Computed values

We ran HSEsol on Ta on Sn's site next to Zn on Sn's site in rutile SnO2 in P42/mnm (in its lowest form at each charge) (remark: the supercell may bias an open shell's anisotropy; not checked against measurements) and found that its slope of the defect formation energy versus biaxial strain in the (001) plane (tensile positive) for charge state 0 is -32 meV/% and its ∂E_form/∂ε for [100] uniaxial loading with free lateral relaxation, tensile strain positive, charge 0 is -6 meV/%.